crystal & space group & system & theory & remark & result \\
\hline
KNaSb$_2$O$_6$ & R3 & - & PBE & - & transverse speed of sound in a polycrystal 2.553 km/s; elastic Debye temperature 339.4 K \\
In$_2$TeSe & R3m & - & PBE+D3(BJ) & - & bulk modulus 25 GPa \\
In2CTe & R3m & As substituting for C, 1 in 7 & PBE & doubtful & lattice constant c 22.18 Å \\
Mg$_2$Cd$_4$Se$_3$Te$_3$ & P3m1 & point defect Ga$_{\mathrm{Cd}}$ (site 2 of 4), 1 in 12 & PBE & doubtful: it includes the strain energy of another functional's geometry & substitution energy 0.9 eV \\
Cu$_2$ICl & P$\bar{4}$m2 & - & GFN1-xTB (tight binding) & - & volume 25 Å³/atom \\
ZrSnSe$_4$ & P2/m & point defect In$_{\mathrm{Sn}}$, 1 in 4 & MACE-MPA-0 (machine-learned potential) & doubtful: it includes the strain energy of another functional's geometry & substitution energy 0.2 eV \\
TiHfSe4 & P-3m1 & Bi substituting for Hf, 1 in 4 & r2SCAN+rVV10 & - & density of states within about 0.4 eV of the Fermi level 0.292 states/eV per atom \\
K$_3$NaTa$_2$Nb$_2$O$_{12}$ & P$\bar{4}$m2 & - & PBEsol & doubtful: it includes the strain energy of another functional's geometry & energy of mixing from K2TaNbO6 and Na2TaNbO6 in the Fm-3m structure 1.662 meV/atom \\
La$_6$Ag$_2$SiGeS$_{14}$ & P3 & - & PBEsol & - & hole mass (harmonic mean over directions) 1.096 m_e; energy of mixing from La3AgSiS7 and La3AgGeS7 in the P63 structure 0.171 meV/atom \\
ScInAl2O6 & R3 & neutral In vacancy, 40-atom cell, from the pure elements & LDA & doubtful: it includes the strain energy of another functional's geometry & formation energy 8.5 eV \\
W$_6$Re & P$\bar{1}$ & point defect Mn$_{\mathrm{Re}}$, 1 in 4 & SevenNet-0 (machine-learned potential) & - & substitution energy 0.0 eV \\
Nb$_2$AsP & Imm2 & (010) surface, 5.1 Å film & PBEsol & - & work function 4.4 eV \\
TaNbC & P3m1 & - & PET-OMAD-S (machine-learned potential) & - & elastic constant C44 67.66 GPa \\
Al$_2$CS & R$\bar{3}$m & - & PET-OMAD-S (machine-learned potential) & - & bulk modulus 153 GPa \\
MgCdZnTe$_3$ & P3m1 & neutral point defect Va$_{\mathrm{Cd}}$, 24-atom cell & PBE & - & mean outward shift of the defect site's first shell of neighbours -0.220 Å; largest shift of a host atom 0.247 Å \\
BiTeI & P6$_3$mc & freestanding sheet, 1 layer & PBEsol+D3 & - & hole mass (harmonic mean over directions) 0.771 m_e \\